wurtzite CdS (space group P63mc) by r2SCAN+D3(BJ) -> conduction-band effective mass 0.16 m_e [observed: electron mass 0.2 m_e (at Γ)]
delafossite AgInO<sub>2</sub> (space group R-3m, No. 166) by PBE (remark: doubtful: the gap is so narrow that the bands may be inverted) -> conduction-band effective mass 0.27 m_e